Simulation summary

| compound | theory | Cr-Br internuclear separation (center-ligand) [angstrom] | q_IAO of the central Cr [e] | Bader partial charge on the Cr centre [e] |
|---|---|---|---|---|
| gaseous CrBr | PBE0-D3(BJ) | 2.339 | 0.58 | 0.66 |